DFT results

Compound; System; Theory; Remark; Result
Si-Ge bond breaking by H2O in the water-solvated Si(SiH3)2(OH)-GeH3 cluster model of SiGe; direct pathway with no adduct intermediate, in pure water, 3 extra water molecules treated explicitly; ωB97M-V/C-PCM//B3LYP-D4; "this method missed its lab check; the change with temperature is unreliable; ωB97M-V's barriers for Ge and SiGe are far above those from measured etch rates"; "log10 of the Eyring rate per bond in s⁻¹ (80 °C, in pure water) -0.4; log10 of the Eyring rate per bond in s⁻¹ (160 °C, in pure water) 0.6"
the aqueous cleavage of the Si-C bond of Si(OSiH3)3-CH3 (a cluster model of a low-k organosilicate) by NH2O⁻; 3 further explicit waters, etchant at 1 mol/L, associative path; ωB97M-V/C-PCM//B3LYP-D4; "this method missed its lab check; the change with temperature is unreliable; B3LYP-D4 and ωB97M-V disagree, so the saddle may be misplaced"; log10 of the Eyring rate per bond in s⁻¹ (80 °C, 1 mol/L of etchant) -7.1
aqueous reaction in which the HO2⁻ anion oxidizes the silicon–germanium bond of the SiGe model cluster SiH3-GeH3; stepwise oxidation mechanism, 3 additional explicit waters, etchant concentration 1 mol/L; r2SCAN-D4/SMD//B3LYP-D4; "this method missed its lab check; the change with temperature is unreliable; ωB97M-V's barriers for Ge and SiGe are far above those from measured etch rates"; log10 of the Eyring rate per bond in s⁻¹ (80 °C, 1 mol/L of etchant) 6.5
the aqueous cleavage of the Sn-O bond of Sn(OH)3-OSn(OH)3 (a cluster model of SnO2) by acid hydrolysis with H3O⁺; 6 further explicit waters, etchant at 1 mol/L, hydrolysis; r2SCAN-D4/SMD//B3LYP-D4; "this method missed its lab check; the change with temperature is unreliable; the metal has fewer neighbors than in many solids, so may react far more easily than its film; the metal may hold too few waters; ωB97M-V's barriers on metals are below measured ones; forms with a further bridge, which can be much lower, were left out"; "log10 of the Eyring rate per bond in s⁻¹ (80 °C, 1 mol/L of etchant) 6.3; log10 of the Eyring rate per bond in s⁻¹ (160 °C, 1 mol/L of etchant) 7.6"
splitting of SiF3–CH3 (a cluster mimicking low-k organosilica) at the Si–C bond by OH⁻ under aqueous conditions; 1 further explicit water, etchant at 1 mol/L, associative path; LC-ωPBE-D3(BJ)/SMD//B3LYP-D4; "this method missed its lab check; the change with temperature is unreliable; with so few waters the separated reactants lie too high, so the etchant seems too reactive"; log10 of the Eyring rate per bond in s⁻¹ (80 °C, 1 mol/L of etchant) -8.8
neutral hydrolysis of the Si–C bond of the SiC or SiCO model cluster Si(OH)3-CH(SiH3)2 in water; associative mechanism, in pure water, 3 extra water molecules treated explicitly; LC-ωPBE-D3(BJ)/SMD//B3LYP-D4; "this method missed its lab check; the change with temperature is unreliable"; "log10 of the Eyring rate per bond in s⁻¹ (80 °C, in pure water) -12.5; log10 of the Eyring rate per bond in s⁻¹ (160 °C, in pure water) -9.4"
the aqueous cleavage of the Si-O bond of Si(OH)3-OB(OH)2 (a cluster model of borosilicate glass) by HF2⁻; 3 further explicit waters, etchant at 1 mol/L, associative path; ωB97M-V/C-PCM//B3LYP-D4; "this method missed its lab check; the change with temperature is unreliable"; log10 of the Eyring rate per bond in s⁻¹ (80 °C, 1 mol/L of etchant) 5.9
aqueous cleavage of the Si-C bond of Si(OH)3-C2H5 (a cluster model of a low-k film, as made or after a plasma) by F⁻; 3 additional explicit water molecules, 1 M etchant, associative mechanism; r2SCAN-D4/SMD//B3LYP-D4; "this method missed its lab check; the change with temperature is unreliable"; log10 of the Eyring rate per bond in s⁻¹ (80 °C, 1 mol/L of etchant) -11.6
the aqueous cleavage of the Si-Sn bond of SiH3-SnH3 (a cluster model of SiGeSn) by water; 3 further explicit waters, in pure water, direct path with no adduct; PBE0-D3(BJ)/SMD//B3LYP-D4; "this method missed its lab check; the change with temperature is unreliable"; "log10 of the Eyring rate per bond in s⁻¹ (80 °C, in pure water) 0.9; log10 of the Eyring rate per bond in s⁻¹ (160 °C, in pure water) 2.0"
Ge–O bond cleavage in GeCl(OH)2-OGeH3 (a cluster model of GeO2) by HF2⁻ in aqueous solution; 3 additional explicit water molecules, 1 M etchant, associative mechanism; PBE0-D3(BJ)/SMD//B3LYP-D4; "this method missed its lab check; the change with temperature is unreliable"; log10 of the Eyring rate per bond in s⁻¹ (80 °C, 1 mol/L of etchant) 6.7
the aqueous cleavage of the Si-N bond of Si(NH2)3-NHSiH3 (a cluster model of silicon nitride) by acid hydrolysis with H3O⁺; 3 further explicit waters, etchant at 1 mol/L, associative path; ωB97M-V/C-PCM//B3LYP-D4; "this method missed its lab check; the change with temperature is unreliable; probably overstates the barrier, as another protonated group would leave first; another path, with a much lower barrier, may be taken instead; ωB97M-V's Si-N barriers are far below those from measured etch rates"; "log10 of the Eyring rate per bond in s⁻¹ (80 °C, 1 mol/L of etchant) 3.4; log10 of the Eyring rate per bond in s⁻¹ (160 °C, 1 mol/L of etchant) 5.0"
aqueous B–N hydrolysis (cluster: B(OH)2-NHSiH3, model for: SiBN, reagent: H2O, assisting species: H3PO4); 3 additional explicit water molecules, 1 M etchant, associative mechanism; r2SCAN-D4/SMD//B3LYP-D4; "this method missed its lab check; the change with temperature is unreliable"; "log10 of the Eyring rate per bond in s⁻¹ (80 °C, 1 mol/L of etchant) 2.6; log10 of the Eyring rate per bond in s⁻¹ (160 °C, 1 mol/L of etchant) 2.7"